{"compound": "Al", "space_group": "#225", "system": "[111] compression with full transverse and shear relaxation", "method": "r2SCAN meta-GGA", "distance between the Al-Al neighbours that the load stretches most (at 10% compressive strain) [Å]": 2.939, "distance between the Al-Al neighbours that the load stretches most (at 12% compressive strain) [Å]": 2.980}